First-principles data

| Crystal | Space group | Theory | Density of states within about 0.2 eV of the Fermi energy [states/eV per atom] | Average electron speed at the Fermi level [10⁵ m/s] |
|---|---|---|---|---|
| hcp Al | P63/mmc | PBEsol | 0.410 | 15.03 |